Computed values

DD-r2SCAN gives Zr on Si's site next to interstitial H in α-quartz SiO2 in P3221 (in its lowest form at each charge) (remark: not checked against measurements) a lowest principal value of the elastic dipole (positive if it expands the crystal) (charge -1, Fermi level at the valence band top) of 2.7 eV, a middle principal value of the elastic dipole (positive if it expands the crystal) (charge -1, Fermi level at the valence band top) of 7.8 eV and a highest principal value of the elastic dipole (positive if it expands the crystal) (charge -1, Fermi level at the valence band top) of 10.9 eV. HSE06 hybrid DFT gives an In-for-Hf substitution complexed with an interstitial H atom in monoclinic HfO₂ in P2₁/c, no. 14 (lowest-energy configuration for each charge state) (remark: the supercell may bias an open shell's anisotropy; not checked against measurements) a slope of the formation energy with tensile biaxial strain in the (001) plane (charge +1, Fermi level at the valence band top) of -84 meV/% and a slope of the formation energy with tensile strain under uniaxial stress along [100] (charge +1, Fermi level at the valence band top) of -18 meV/%. r2SCAN meta-GGA predicts that Hf₀.₅Zr₀.₅O₂ with the monoclinic P21/c structure, N incorporated on 3.12% of anion sites, O-site vacancies (1.56%) providing charge compensation (coherent with the (001) plane of the polar phase at 0% biaxial strain, in its own most stable orientation, one SQS supercell (Hf₁₆Zr₁₆O₆₁N₂)) (remark: not checked against measurements) has an energy relative to the polar Pca21 film of -56.7 meV per formula unit. transition-state theory on r2SCAN+rVV10 gives a single Zn adatom at a B step (with a triangular microfacet) of Ir(111) (remark: this method missed its lab check on barriers; the program warned about an electronic state; only a scale, as the barrier is under 3 kT) a rate per path of hopping on the terrace (400 °C) of 1.3e+11 s⁻¹. r2SCAN meta-GGA predicts that the recoil ejection of Br from the surface of hydroxylated α-Al2O3(0001), with 15.3 bridging OH per nm², then modified (OH replaced by Br: 0.7 per nm²) (outermost Br atom with 1 Br-Al bond to the surface, recoil along the outward surface normal, 1.37 nm² cell, 0 K) has a length of its Br-Al bond to the surface (before the kick) of 2.96 Å, a Bader charge of the kicked Br (before the kick) of -0.77 e and a mean Bader charge of the Al bonded to it (before the kick) of 2.47 e. RPBE predicts that Sn diffusion along the Σ7 (21-30)[0001] symmetric tilt grain boundary in hcp Ru (remark: the same calculation in r2SCAN missed its lab check) has a segregation energy from its most stable site in bulk Ru (negative if bound) of -1.50 eV. r2SCAN+rVV10 predicts that the etch step (*Si)(*SiH)Si(OH)2 + H2O(g) + H2O(g) → (*SiH)Si(OH)3 + *SiH + H2O(g) (H2O breaking the Si-Si back bond, with a second H2O as the proton's relay; once the site has reacted with 1 H2O) on hydrogen-terminated silicon (110) with one Si-H bond per top-layer atom (supercell cross-section 1.25 nm²) (remark: the relay never takes the proton; the saddle covers only a later part of the step) has a change in the cell's outward dipole (at the transition state, from the surface before the step) of 0.10 e Å. DD-r2SCAN predicts that a Sc-for-Mg substitution in MgO in Fm3̄m, no. 225 (overall spin moment 0 μB when the defect charge is +1, 1 μB when it is 0) has a mass-weighted displacement ΔQ between the charge states (+1/0) of 1.17 amu^½ Å and a largest displacement of an atom between the charge states (+1/0) of 0.12 Å.